Simulation summary

DFT-PBEsol predicts that Y6WO12 (yttrium tungsten oxide) (R-3) (-1.2% uniaxial strain parallel to [0001]) has an elastic strain energy of 1.339 meV/atom and a uniaxial stress (+ tensile, − compressive) of -2.712 GPa.